* PtCoO₂(0001) (R3̄m) on an InSe(0001) (P6̄m2) substrate, fit 2: r2SCAN+rVV10 (remark: this method failed a lab check: work of separation) work of separation 1.98 J m⁻²
* Cu₂ZnGeS₄(001) (I4̄2m)/K₂S(110) (Fm3̄m) heterojunction, fit 2: r2SCAN+rVV10 with HSE06 band edges valence-band edge of Cu₂ZnGeS₄ above that of K₂S 0.535 eV, conduction-band edge of Cu₂ZnGeS₄ above that of K₂S -1.16 eV